{"formula": "CaScPt4 intermetallic", "sg": "#216", "case": "neutral Pt-on-Sc antisite defect, 24-site supercell, all Δμ = 0 relative to the elemental phases", "xc": "SCAN", "remark": "doubtful: it includes the strain energy of another functional's geometry", "E_form [eV]": 3.2}